{"compound": "PdNiF6", "space_group": "R-3", "system": "(11-20) surface, 12.3 Å film", "method": "r2SCAN+rVV10", "largest spin moment on one atom [μB]": 1.703}